First-principles data

Task: estimate the r2SCAN+rVV10//rev-vdW-DF2 result for Mo(CO)6 adsorbed on Mo(321) precovered with 6.6 CO per nm² (1.67 nm² cell) (remark: the same calculation in rev-vdW-DF2 missed its lab check on clean surfaces; an adsorbed state may be short-lived).
Answer: Ead (negative = bound) -3.86 eV and coverage-induced change in adsorption energy from the clean surface (positive if weaker) 2.10 eV

Task: estimate the PBE0-D3(BJ)//ωB97X-D3(BJ) result for the product complex of the gas-phase abstraction Mo((CH3)3CN)2Cl2 + SiH3 → Mo((CH3)3CN)2Cl + SiH3Cl (spin doublet) (remark: not checked against measurements).
Answer: ΔH_298 with respect to the isolated reactants -70.7 kJ/mol

Q: What does r2SCAN give for an O atom (bonded to 1 In, 1 Ga and 1 Zn; to 2 In and 1 Zn without the defect; 3.59 Å from the defect) at an O vacancy holding one H (charge -1; as H on metal; the missing O was bonded to 3 In and 1 Zn; nearest metals Zn at 2.1 Å, In at 2.3 Å, In at 2.5 Å, In at 2.5 Å and In at 2.8 Å) in low-density amorphous InGaZnO4 (5.53 g/cm³) (remark: such values missed their lab check; a learned potential made the glass; it may ionize in a larger cell; metals trap two of the electrons, and in HSE06 such forms are almost never as stable as charge +1)?
A: The ¹⁷O QCC (C_Q) is 3.46 MHz and the electric field gradient asymmetry parameter is 0.71.

Task: estimate the r2SCAN+rVV10 result for the band of the Si-O stretch of O bonded to B and Si (mixed with the bend of OH bonded to Si; bend of OH bonded to B; the higher in wavenumber of 2 such; one mode per cell) at the reacting site after the step B-O-H* + Hf(NMe2)4 → B-O-Hf(NMe2)3* + HNMe2 (earlier: BCl3 binds at O-H and loses Cl as HCl, then H2O replaces the grafted group's Cl with OH, releasing HCl (twice)) on α-cristobalite SiO2(101) with 4.9 single silanols per nm² (1.6 nm² cell) (remark: such values missed their lab check in r2SCAN+rVV10; the product may have lower forms).
Answer: vibrational frequency in the harmonic approximation 1096 cm-1

Q: What does r2SCAN on HSE06 geometries give for a C-on-Si antisite next to Si-site vanadium in 4H-carborundum (4H polytype, charge 0, spin 1/2, on the quasi-cubic site of Si and the quasi-cubic site of Si, about C1 symmetry, nucleus: Si with 4 C at 1.87 to 1.89 Å, 3.14 Å from the atom with the most spin) (remark: the isotropic part lacks core polarization)?
A: The isotropic ²⁹Si hyperfine parameter A_iso is -35.1 MHz and the anisotropic HF interaction constant b for ²⁹Si (defined by A∥ = a + 2b) is -2.31 MHz.

Task: estimate the r2SCAN with semicore states result for an O atom (bonded to 2 In and 2 Ga at 1.87 to 2.47 Å) in amorphous In-Ga oxide (In:Ga = 1:1) (defect-free, quenched sample 8) (remark: such values missed their lab check; a learned potential made the glass).
Answer: ¹⁷O QCC (C_Q) -3.44 MHz

Task: estimate the r2SCAN result for Sc-site Al next to O-site F in cubic scandium(III) oxide (charge +1, C1 symmetry, atom: the defect's Al, with 5 O and 1 F as neighbours).
Answer: Einstein wavenumber ν̃_E in the stiffest direction with the remaining atoms held fixed 417 cm-1, Einstein-oscillator wavenumber ν̃_E for one atom vibrating along its second-stiffest axis in an otherwise rigid lattice 403 cm-1 and lowest principal Einstein frequency of the atom with the rest of the lattice held fixed 356 cm-1

Task: estimate the ωB97X-D3(BJ) result for gaseous Sc(Me-amd)2(SiH3) (Me-amd: N,N'-dimethylacetamidinate).
Answer: dipole moment μ 4.10 D

Task: estimate the G0W0@ωB97X-D3(BJ)//ωB97X-D3(BJ) result for gaseous Ga(CH2SiMe3)Cl2 (name: dichloro(trimethylsilylmethyl)gallium) (remark: not checked against measurements).
Answer: negative of the energy of occupied level 14 relative to vacuum, counted from the highest, degenerate levels grouped 21.9 eV, negative of the energy of occupied level 15 relative to vacuum, counted from the highest, degenerate levels grouped 22.3 eV, negative of the energy of occupied level 16 relative to vacuum, counted from the highest, degenerate levels grouped 23.4 eV, negative of the energy of occupied level 17 relative to vacuum, counted from the highest, degenerate levels grouped 24.2 eV, negative of the energy of occupied level 18 relative to vacuum, counted from the highest, degenerate levels grouped 24.8 eV and negative of the energy of occupied level 19 relative to vacuum, counted from the highest, degenerate levels grouped 27.2 eV

Task: estimate the rev-vdW-DF2 result for the reaction CH3CHCH3* → CH3CHCH2* + H* on N/Ti-terminated TiN(100) (remark: this method missed its lab check).
Answer: activation energy from the adsorbed reactant 1.22 eV

Q: What does harmonic transition-state theory on r2SCAN+rVV10//rev-vdW-DF2 give for *WOCl4 + *H → *WOCl3 + *HCl on tetragonal WSi2(112), Si-terminated, with 7.2 H/nm² preadsorbed (supercell area of 1.24 nm²) (remark: the same calculation in rev-vdW-DF2 missed its lab check on clean surfaces' barriers; the layer rearranges into a higher form than its reference, and a lower one may exist; the barrier may be too high, as the path starts above the reactants' lowest state; the barrier may be too low, as DFT didn't follow the whole path; DFT didn't follow the whole path; may be too fast, as any rise to the separated fragments isn't counted; further bonds break past the saddle)?
A: The log10 of the site-normalized forward rate constant in s⁻¹ at unit coverages, 200 °C is -9.2, the log10 of the site-normalized forward rate constant in s⁻¹ at unit coverages, 300 °C is -5.3 and the log10 of the site-normalized forward rate constant in s⁻¹ at unit coverages, 400 °C is -2.5.

Q: What does HISS give for Mg-site B in MgO (magnesia) (M_tot = 0 μ_B at q = +1, M_tot = 1 μ_B at q = 0) (remark: from an extrapolated curve; such barriers missed their lab check, and real ones can be far lower)?
A: The classical barrier for electron capture at charge state +1 (configuration-coordinate diagram) is 0.05 eV, the Marcus activation energy for electron capture by the defect in charge state +1 is 0.05 eV and the hole capture barrier from Marcus theory (initial charge state 0) is 2.16 eV.

Q: What does LAK on r2SCAN geometries give for a Zn atom (bonded to 5 O; to 4 O without the defect; 2.87 Å from the defect) at an O vacancy with one H 3.8 Å away (charge -1; as H on metal; the missing O was bonded to 1 Ga and 2 Zn; the metals nearest to the vacant site are In at 1.6 Å, In at 1.8 Å, Zn at 1.9 Å, Zn at 3.5 Å and In at 3.6 Å) in non-crystalline In–Ga–Zn oxide with [In]:[Ga]:[Zn] = 5:1:3 (remark: such values missed their lab check; a learned potential made the glass; it may ionize in a larger cell; metals trap two of the electrons, and in HSE06 such forms are almost never as stable as charge +1)?
A: The ⁶⁷Zn quadrupole coupling C_Q (eQV_zz/h) is 17.8 MHz.

Q: What does r2SCAN with a full core hole give for an O atom (neighbours In at 2.10 Å (which has 5 O), In at 2.11 Å (6 O), In at 2.15 Å (5 O)) in amorphous indium zinc oxide with an atomic In:Zn ratio of 5:1 (quenched structure 7, no defects, broadening of 1 eV, energy axis shifted so the ZnO peak matches experiment) (remark: not checked against measurements; a learned potential made the glass)?
A: The O K-edge absorption cross section at the 1st of 3 peaks is 0.95 Mb, the peak absorption cross section at the oxygen K edge (2nd peak out of 3) is 0.76 Mb and the peak absorption cross section σ_peak at the oxygen K edge (3rd peak out of 3) is 0.43 Mb.

Q: What does BEEF-vdW on rev-vdW-DF2 geometries give for an ordered monolayer of the thiol C18H38S (R-SH → RS* + ½ H2, R = octadecyl) on bare Ni(111) substrate (areal density 3.85 nm⁻², 1-molecule supercell) (remark: not checked against measurements; uncertain by about 0.2 μB)?
A: The adsorption-induced change in the spin magnetic moment of the ferromagnetic slab is -0.4 μB per molecule.

Q: What does transition-state theory on HSE06-D3(BJ)//r2SCAN+rVV10 give for the etch step (*Ge)2Ge(OH)2 + H2O(g) + H2O(g) → (*Ge)Ge(OH)3 + *GeH + H2O(g) (H2O breaking the Ge-Ge back bond, with a second H2O as the proton's relay; once the site has reacted with 1 H2O) on slab of Ge(111) whose top-layer atoms are each capped with one H (cell area 1.25 nm²) (remark: r2SCAN+rVV10 missed its lab check on barriers)?
A: The log₁₀[k(25 °C)/s⁻¹] for reaction from the adsorbed complex is -20.3, the log₁₀[k(250 °C)/s⁻¹] for reaction from the adsorbed complex is -6.5 and the log₁₀[k(600 °C)/s⁻¹] for reaction from the adsorbed complex is 0.8.

Q: What does r2SCAN give for Ga-site B next to Ga-site Ca in GaN (gallium(III) nitride) (in the q = -1 charge state)?
A: The Bader charge of one N atom 1.1 Å from the defect center is -1.90 e, the Bader charge of one N atom 2.2 Å from the defect center is -1.59 e, the average Bader charge of 2 Ga atoms 2.6 Å from the defect center is 1.59 e, the average Bader charge of 2 N atoms 2.7 Å from the defect center is -1.79 e, the average Bader charge of 2 Ga atoms 3.0 Å from the defect center is 1.59 e and the average Bader charge of 2 N atoms 3.0 Å from the defect center is -1.67 e.

Q: What does binary-encounter-Bethe (BEB) theory on Hartree-Fock orbitals with an ωB97M-V threshold give for gaseous CrO2(OH)(OiPr) (name: hydroxo(isopropoxo)dioxochromium) (remark: not checked against measurements; its ionization threshold is unsure)?
A: The Maxwellian-averaged ionization rate coefficient at an electron temperature of 2 eV is 1.1e-16 m³/s, the Maxwellian-averaged ionization rate coefficient at an electron temperature of 3 eV is 1.3e-15 m³/s, the Maxwellian-averaged ionization rate coefficient at an electron temperature of 5 eV is 1.2e-14 m³/s and the Maxwellian-averaged ionization rate coefficient at an electron temperature of 10 eV is 8e-14 m³/s.

Q: What does r2SCAN ΔSCF on HSE06 geometries give for a Si atom (bonded to 1 H at 1.47 Å, 1 N at 1.71 Å and 2 Si at 2.33 to 2.35 Å; bonded to the added H; 1.2 Å into the Si from the interface) at interstitial H (charge -1; 0.1 Å into the amorphous Si4O5N2 from the interface) in a stack of (001)Si/Si4O5N2 structure (remark: atoms' shifts narrowly missed their lab check; one small model of the interface; the frozen core made Si's shifts 12% too large in test molecules)?
A: The ΔBE (Si 2p, same atom, with defect minus without) is -1.34 eV.

Task: estimate the r2SCAN result for an In atom (bonded to 6 O; 3.16 Å from the defect) at interstitial H (charge -1; as H on metal; nearest metals In at 1.8 Å, Ga at 1.9 Å, Ga at 2.7 Å, Ga at 3.2 Å and In at 3.2 Å) in non-crystalline In–Ga–Zn oxide with [In]:[Ga]:[Zn] = 2:1:1 (remark: such values missed their lab check, which had only other elements; a learned potential made the glass; the structure isn't a minimum in HSE06; usually not the lowest form at this charge; includes a lasting rearrangement of the glass).
Answer: ¹¹⁵In quadrupole coupling C_Q (eQV_zz/h) 78 MHz and electric field gradient asymmetry parameter 0.14

Q: What does HSE06 give for Hf-site Y in HfZrO4 (hafnium zirconate) (Pc) (polar orthorhombic phase, Hf and Zr in alternate (001) planes, charge +1, spin 1, about C1 symmetry, nucleus: O with 2 Hf at 2.06 to 2.12 Å and 1 Zr at 2.19 Å, 2.72 Å from the atom with the most spin) (remark: a lower, rearranged state exists; the defect's images may have set the spin's place)?
A: The oxygen-17 hyperfine interaction tensor eigenvalue closest to zero is 0.42 MHz, the ¹⁷O A-tensor eigenvalue of intermediate magnitude is 0.57 MHz, the ¹⁷O principal hyperfine coupling constant (largest in magnitude) is -9.30 MHz and the core contribution to the ¹⁷O Fermi contact term is 2.71 MHz.

Q: What does r2SCAN molecular dynamics give for the recoil ejection of Al from the surface of fluorinated α-Al2O3(0001), with 15.3 bridging F per nm² (kick along the outward normal to the Al atom, which has 6 Al-O bonds to the surface and lies 2.89 Å below the highest atom, 1.37 nm² cell at 0 K, one trajectory after a recoil of 16.96 eV, the departing fragment being the kicked atoms with any ligands that hung on them, less any that have broken away)?
A: The height gained by the departing fragment at t = 50.58 fs is 3.54 Å, the height gained by the departing fragment at t = 80.56 fs is 4.03 Å, the height gained by the departing fragment at t = 107.56 fs is 4.51 Å, the height gained by the departing fragment at t = 128.56 fs is 5.08 Å and the height gained by the departing fragment at t = 143.55 fs is 5.51 Å.

Q: What does HSE06 give for Zr-site vanadium in monoclinic zirconium oxide (P21/c) (charge +2, spin 1/2, about C1 symmetry, nucleus: O with 3 Zr at 2.15 to 2.22 Å and 1 O at 2.42 Å, with the most spin) (remark: a lower, rearranged state exists)?
A: The isotropic ¹⁷O HFCC is -49.9 MHz, the electron–nuclear dipolar coupling constant T for ¹⁷O (A∥ = A_iso + 2T) is -119 MHz, the ¹⁷O quadrupolar coupling constant CQ is -12.7 MHz, the asymmetry parameter η is 0.03, the atomic spin population (Voronoi partitioning) is 0.773 electrons and the net s-electron spin within the atom's projector augmented-wave sphere is 0.012 electrons.

Task: estimate the HISS + transition-state theory with r2SCAN prefactors result for hydrogen interstitial (H_i) in a-In-Sn-Zn-O with In:Sn:Zn = 4:1:1 (realization no. 2 of the 150-atom cell) (remark: a learned potential made the glass; the activation energy is too high, to judge by measurements on In-Ga-Zn oxides).
Answer: log10(D [cm²/s]) (q = +1, T = 100 °C) -16.8, log10(D [cm²/s]) (q = +1, T = 200 °C) -13.6, log10(D [cm²/s]) (q = +1, T = 300 °C) -11.6 and log10(D [cm²/s]) (q = +1, T = 400 °C) -10.2

Task: estimate the ωB97M-V/SMD//B3LYP-D4 result for the WO3 model cluster WO2(OH)-OWO2OH at the third transition state of its tungsten–oxygen bond cleavage by H3PO4 in aqueous medium (no further explicit waters, etchant at 1 mol/L, a path on which the metal first binds the new group; at this point: W-O breaks).
Answer: bond order (Wiberg) of the W–O linkage to the departing fragment 0.04, partial charge on the central W from IAO population analysis 2.16 e and IAO partial charge of the leaving oxygen atom -0.70 e

Task: estimate the DD-r2SCAN result for Y on Sn's site in rutile SnO2 (P42/mnm) (net spin 2 μB at charge +1 and 1 μB at charge 0).
Answer: mass-weighted lattice relaxation ΔQ between the +1 and 0 charge states 3.59 amu^½ Å and ΔR_max between charge states +1 and 0 0.21 Å

Task: estimate the LAK on r2SCAN geometries result for an O atom (bonded to 1 In and 2 Ga; 2.77 Å from the defect) at an O vacancy holding one H (charge -1; as H on metal; the missing O was bonded to 3 Ga; nearest metals Ga at 1.9 Å, Ga at 2.1 Å, Ga at 2.2 Å, Ga at 3.2 Å and Ga at 3.3 Å) in amorphous indium gallium oxide with an atomic In:Ga ratio of 1:5 (remark: such values missed their lab check; a learned potential made the glass; metals trap two of the electrons, and in HSE06 such forms are almost never as stable as charge +1; the sign means little, as η is near 1).
Answer: ¹⁷O QCC (C_Q) -4.53 MHz

Task: estimate the ωB97X-D3(BJ) result for the gas-phase protolysis Rh(EtCp)(chd) + N2H4 → Rh(NH2NH)(chd) + EtCpH (EtCpH: 1-ethylcyclopentadiene, chd: 1,3-cyclohexadiene).
Answer: activation entropy at 298 K and 1 bar relative to the separated reactants on the singlet surface -161.2 J/(mol K) and ZPE(TS) − ΣZPE(isolated reactants) for the singlet path -9.9 kJ/mol

Q: What does DD-r2SCAN give for Cr on Ti's site in rutile TiO2 (P42/mnm) (net spin 1 μB at charge +1 and 2 μB at charge 0) (remark: a lower electronic state was found; depends on the cell's size; such barriers missed their lab check, and real ones can be far lower)?
A: The classical barrier for electron capture at charge state +1 (configuration-coordinate diagram) is 0.72 eV and the Marcus activation energy for electron capture by the defect in charge state +1 is 0.69 eV.

Task: estimate the rev-vdW-DF2 result for adsorbed Al(C2H5)3 on Me-amd-precovered (3.0 nm⁻²) Al/Ni-terminated NiAl(110) (1.64 nm² cell, Me-amd: N,N'-dimethylacetamidinate) (remark: this method missed its lab check on clean surfaces; the clean surface's cell may differ in width; it binds differently on the clean surface).
Answer: coverage-induced change in adsorption energy from the clean surface (positive if weaker) 0.64 eV

Task: estimate the HSE06 on r2SCAN geometries result for an O atom (bonded to 3 In and 1 Zn; 3.39 Å from the defect) at interstitial H (charge -1; as a hydroxyl; nearest metals Zn at 2.5 Å, In at 2.6 Å, In at 2.6 Å, Ga at 2.6 Å and In at 2.9 Å) in non-crystalline In–Ga–Zn oxide with [In]:[Ga]:[Zn] = 3:1:1 (remark: such values missed their lab check; a learned potential made the glass; metals trap two of the electrons, and in HSE06 such forms are almost never as stable as charge +1; includes a lasting rearrangement of the glass).
Answer: ¹⁷O QCC (C_Q) 1.82 MHz

Q: What does HSE06 on r2SCAN geometries give for an O atom (bonded to 2 In and 1 Ga; to 1 In and 2 Ga without the defect; 3.15 Å from the defect) at an O vacancy (charge 0; the missing O was bonded to 1 In and 2 Zn; nearest metals Zn at 1.9 Å, Zn at 2.0 Å, Ga at 2.7 Å, In at 2.7 Å and Zn at 3.5 Å) in non-crystalline In–Ga–Zn oxide with [In]:[Ga]:[Zn] = 1:1:2 (remark: such values missed their lab check; a learned potential made the glass)?
A: The ¹⁷O QCC (C_Q) is 4.40 MHz.